DFT results

Within r2SCAN meta-GGA, ErPt2Si2 [I4/mmm] is found to have an interband ε2 (3 eV) of 11 and an interband ε2 (5 eV) of 7.8. Mg2ZrIn [P4/mmm] was studied in r2SCAN meta-GGA, where its interband ε2 (3 eV) equals 11 and its interband ε2 (5 eV) equals 13. Zr8In2C3N3 [P-3m1] was studied in r2SCAN meta-GGA, where its interband ε2 (3 eV) equals 11 and its interband ε2 (5 eV) equals 8.2. AlTa3N4 [Pm-3m] was studied in r2SCAN meta-GGA, where its interband ε2 (3 eV) equals 2.1 and its interband ε2 (5 eV) equals 3.6.